Formula  System  Method  Remark  Result
Si DB backed by three Si atoms near the Si(001)/Al$_{2}$O$_{3}$ interface  0.9 Å into the Si from interface 1, the upper (001) face of Si against Al2O3, total charge 0, reaction: Si-H → bare Si + H on a nearby anion  DFT-HSE06  one path at one site in one model; this method missed its lab check  barrier for the forward reaction 0.68 eV
Si_2O≡Si dangling bond near the Si(001)/HfO$_{2}$ interface  0.4 Å into the Si from interface 1, the upper (001) face of Si against HfO2, total charge 0, reaction: Si-H → bare Si + H in a nearby bond  HISS  one path at one site in one model; the same calculation in HSE06 missed its lab check  barrier for the forward reaction 3.07 eV
Ga DB backed by three As atoms near the In$_{0.5}$Ga$_{0.5}$As(110)/Al$_{2}$O$_{3}$ interface  1.2 Å into the In0.5Ga0.5As from interface 1, the upper (110) face of In0.5Ga0.5As against Al2O3, total charge 0, reaction: Ga-H + H2O → Ga-OH + H2  DFT-HSE06  one path at one site in one model; not checked against measurements  barrier for the forward reaction 0.88 eV
C3≡Si• dangling bond near the SiO$_{2}$/4H-SiC polar-face interfaces, model 3  0.6 Å into the 4H-SiC from interface 1, the Si face, (0001), of 4H-SiC against SiO2, total charge 0, reaction: Si-H → bare Si + H on a nearby anion  DFT-r2SCAN  one path at one site in one model; the same calculation in HSE06 missed its lab check  barrier for the forward reaction 3.30 eV; reverse barrier 0.03 eV; energy change of the reaction (products minus reactants) 3.27 eV
near-interface O dangling bond bonded to two Al for a-Al$_{2}$O$_{3}$ on 1L-WSe$_{2}$  1.3 Å into the amorphous Al2O3 from interface 1, total charge 0, reaction: O-H + H′2 → O-H′ + HH′  HSE06+D3(BJ)  one path at one site in one model; not checked against measurements  barrier for the forward reaction 0.82 eV; reverse barrier 0.82 eV; energy change of the reaction (products minus reactants) 0.00 eV
near-interface V_O, monoclinic ZrO$_{2}$(001) on amorphous SiO$_{2}$  0.2 Å into the monoclinic ZrO2 from interface 1, total charge 0, reaction: the O vacancy + H2 → 2 H on its cations  DFT-HSE06  one path at one site in one model; not checked against measurements  barrier for the forward reaction 0.70 eV; reverse barrier 1.66 eV; energy change of the reaction (products minus reactants) -0.97 eV
near-interface As dangling bond with two As-Ga back bonds in Al$_{2}$O$_{3}$/As-terminated GaAs(001)  0.7 Å into the GaAs from interface 1, the upper As-terminated (001) face of GaAs against Al2O3, total charge 0, reaction: among the atoms of As-H + H2O, a step that breaks As-H and O-H and forms As-As, Al-O and H-H  DFT-r2SCAN  one path at one site in one model; a more direct path may be much lower; not checked against measurements  barrier for the forward reaction 0.34 eV; reverse barrier 1.00 eV
an O vacancy near the interface of La-doped HfO2/SiO2 on Si(001)  1.0 Å into the amorphous HfO2 from interface 2, the first interface of SiO2 with HfO2, total charge 0, reaction: the O vacancy + H2 → 2 H on its cations  r2SCAN+rVV10  one path at one site in one model; not checked against measurements  barrier for the forward reaction 0.43 eV; reverse barrier 1.08 eV; energy change of the reaction (products minus reactants) -0.64 eV